Simulation summary

When ClNaO3 (P213) is measured, the shear modulus is 13.8 GPa (cubic, 298 K, Hill average of single-crystal constants, ultrasonic pulse), the Poisson's ratio is 0.271 (cubic, 298 K, Hill average of single-crystal constants, ultrasonic pulse), the C11 is 49 GPa (single crystal, diffuse X-ray scattering) and the C12 is 13.9 GPa (single crystal, 299 K). Calculations on ClNaO3 [P213, No. 198] with LAK yield an isotropic shear modulus of 19.1 GPa, an isotropic Young's modulus of 49.2 GPa, an isotropic Poisson's ratio of 0.289, an elastic constant C11 of 74.0 GPa, an elastic constant C12 of 21.3 GPa and an elastic constant C13 of 21.3 GPa.